Calculated properties

Crystal & Space group & Case & Theory & Surface energy σ [J m⁻²] \\
\hline
HfZrAl$_5$Si(112) & Imm2, #44 & - & r²SCAN & 1.44 \\
Sr3Sc2Ir2O12 & P42/n & (110) surface & r²SCAN & 1.29 \\